a Si dangling bond (backed by two Si and one Ge) near the interface of HfO2/SiO2 on Si0.75Ge0.25(001) strained to Si (0.4 Å into the Si0.75Ge0.25 from interface 1, the upper (001) face of Si0.75Ge0.25 against SiO2, total charge 0, reaction: Si• + HF → Si-F + H) was studied in r2SCAN meta-GGA (remark: one path at one site in one model; not checked against measurements), where its reaction energy from separated reactants to separated products equals 0.21 eV.